Simulation summary

GeS<sub>4</sub>Sb<sub>2</sub>, two-dimensional (2D) nanosheet
functional: SCAN
remark: doubtful
electron affinity: 4.81 eV

rhombohedral GaIn<sub>2</sub>O<sub>6</sub>Sc (R3, no. 146)
functional: PBE
lattice constant a: 5.391 Å
lattice constant c: 14.38 Å
density: 6.062 g/cm³
mean distance to the nearest neighbour: 2.048 Å
shortest distance from Ga to its first shell of neighbours: 1.985 Å
longest distance from Ga to its first shell of neighbours: 2.118 Å

α-CsFO<sub>2</sub>S, biaxially strained by -1% in the (001) plane
functional: PBE0@PBE
calculated smallest direct gap: 7.080 eV

rhombohedral Al<sub>3</sub>As<sub>2</sub>InP<sub>2</sub> (R3m, no. 160), biaxially strained by -0.75% in the (0001) plane
functional: PBE
hole mass (harmonic mean over directions): 0.279 m_e